Calculated properties

With r2SCAN, we obtain for Co1 Hf1 (Pnma) a shear modulus of 56 GPa and a Young's modulus of 153 GPa.
Calculations on GdW2BeB5 (P63/mmc) with r2SCAN yield a shear modulus of 210 GPa and a Young's modulus of 492 GPa.
With r2SCAN, we obtain for Ti2BeAl4Si (P4/mmm) a shear modulus of 88 GPa and a Young's modulus of 213 GPa.
With r2SCAN+rVV10, we obtain for Bi3 Cd1 Cs1 Mg3 (Pmm2) a shear modulus of 15.5 GPa and a Young's modulus of 38.4 GPa.
Calculations on C1 Cr2 Ru2 (P-3m1) (NSP calculation) with r2SCAN yield a shear modulus of 164 GPa and a Young's modulus of 417 GPa.
With r2SCAN, we obtain for P1 Si1 Ti2 (P21/m) a shear modulus of 60 GPa and a Young's modulus of 158 GPa.
With r2SCAN, we obtain for Li2 Mg5 Ni3 O10 (P1) a shear modulus of 112 GPa and a Young's modulus of 273 GPa.
With r2SCAN, we obtain for B2 Ba1 Hf1 O6 (R-3) a shear modulus of 43 GPa and a Young's modulus of 113 GPa.